{"compound": "HF-induced Si–N scission of Si(OSiH₃)₂(NH₂)-NHSiH₃ (SiON cluster model) in water", "system": "associative pathway, 3 additional explicit waters, etchant concentration 1 mol/L", "method": "LC-ωPBE-D3(BJ)/SMD//B3LYP-D4", "remark": "this method missed its lab check; the change with temperature is unreliable; probably overstates the barrier, as another protonated group would leave first; ωB97M-V's Si-N barriers are far below those from measured etch rates", "base-10 logarithm of the per-bond Eyring rate in s⁻¹ at 80 °C and an etchant concentration of 1 mol L⁻¹": 5.8}
{"compound": "gaseous IrCp(CO)2", "method": "PBE0-D3(BJ)", "dipole moment μ [D]": 3.86, "E_HOMO [eV]": -6.08, "theoretical H-L gap [eV]": 5.30, "zero-point energy, E_ZPE [kJ/mol]": 267.8, "molar entropy in the standard state at 298 K [J/(mol K)]": 407}
{"compound": "tetragonal CuAu", "space_group": "P4/mmm, #123", "system": "superlattice intrinsic stacking fault on (111), fault vector 1/6[112̄], slid laterally off the ideal configuration", "method": "PBEsol on r2SCAN geometries", "remark": "the same calculation in r2SCAN missed its lab check", "fault energy per unit area [mJ/m²]": -11.6}
{"compound": "H-passivated GaN(0001̄)", "system": "reaction SiH4(g) + H* → SiH3* + H2(g) (exchange with a surface group; the molecule's H atom bonds to the surface group's H atom, and the rest of the molecule stays on the surface) at a surface N atom, three out of four top-layer atoms carry H, 1.05 nm² simulation cell", "method": "transition-state theory on r2SCAN+rVV10", "remark": "not checked against measurements", "lg(r/s⁻¹) per free surface site, gas → TS, 1 Torr, 700 °C": 1.1, "lg(r/s⁻¹) per free surface site, gas → TS, 1 Torr, 900 °C": 1.4, "lg(r/s⁻¹) per free surface site, gas → TS, 1 Torr, 1100 °C": 1.7, "log k (base 10, s⁻¹) referenced to the adsorbed state, T = 700 °C": 9.3, "log k (base 10, s⁻¹) referenced to the adsorbed state, T = 900 °C": 9.9, "log k (base 10, s⁻¹) referenced to the adsorbed state, T = 1100 °C": 10.3}
{"compound": "gaseous SbI⁺", "system": "cation of: antimony monoiodide", "method": "ωB97M-V//ωB97X-D3(BJ)", "lowest-energy spin multiplicity": 2}
{"compound": "gas-phase dissociative ionization e⁻ + WO2(NMe2) → WO(NMe2) + O⁺ + 2 e⁻", "method": "B2GP-PLYP-D3(BJ)//ωB97X-D3(BJ)", "remark": "not checked against measurements", "thermochemical reaction threshold ΔE(0 K) [eV]": 21.38}
{"compound": "bare W(110) surface", "system": "reaction MoF6 → MoF5* + F* at a full inhibitor layer of pyridine (bound by pyridine → C5H4N* + ½ H2; 4.7 per nm²), simulation cell cross-section 1.48 nm²", "method": "r2SCAN+rVV10", "remark": "not checked against measurements; other bonds change too; the inhibitors move aside, over an unknown barrier", "reaction energy to the adsorbed products, relative to the separated reactants [eV]": -1.51}
{"compound": "the gas-phase reaction SiH3(NsBu2) + HF → SiH3F + HNsBu2", "method": "CCSD(T)//PBE0-D3(BJ)", "remark": "not checked against measurements", "ΔH_rxn at 298 K [kJ/mol]": -85.0}
{"compound": "amorphous form of Ga₂O₃", "system": "Ga atom (with a share of the trapped electrons; neighbours O at 1.90, 1.90 and 1.93 Å; nearest metal Ga at 2.60 Å; 1.36 Å from the defect) at an O vacancy (charge 0; the missing O was bonded to 3 Ga; nearest metals Ga at 1.4 Å, Ga at 1.6 Å, Ga at 2.1 Å, Ga at 3.0 Å and Ga at 3.4 Å)", "method": "LAK ΔSCF on r2SCAN geometries", "remark": "not checked against measurements; a learned potential made the glass", "E_B(Ga 2p) − ⟨E_B(Ga 2p, defect-free film)⟩ [eV]": -0.33}
{"compound": "CHCCCHCHC* → CHCHCCCH* + C* on Ni/Si-terminated NiSi(111)", "method": "rev-vdW-DF2", "carbon–carbon distance in the transition structure (bond being broken) [Å]": 2.28, "abs(ν_imag) at the TS, rigid slab [1/cm]": 270, "net atomic Bader charges summed over the adsorbate in the transition state [e]": -4.70, "zero-point energy correction to the forward activation energy [eV]": -0.07}
{"compound": "H substitutional at the Se site of freestanding single-layer 1T-SnSe₂", "method": "r2SCAN+rVV10", "remark": "depends on the cell's size; a lower bound, as the guest's own compounds aren't counted; not checked against measurements", "energy of formation when neutral, tin-rich, taking hydrogen from H₂ gas [eV]": 1.13, "energy of formation when neutral, selenium-rich, taking hydrogen from H₂ gas [eV]": 1.68}
{"compound": "bare, unpassivated (110) NiAl", "system": "surface Al atom (bonded to 6 Ni and 4 Al, and to Cl of the adsorbate; level with the adsorbate-free surface's top heavy atom) beside adsorbed atomic Cl, surface concentration Γ = 1.08 nm⁻²", "method": "r2SCAN+rVV10", "d_min(Al–Ni) [Å]": 2.41, "max. Al-Ni bond distance [Å]": 2.61, "minimum bond distance r_min(Al–Al) [Å]": 2.84, "length of the longest aluminum–aluminum bond [Å]": 3.00, "surface–adsorbate Al–Cl bond length [Å]": 2.31}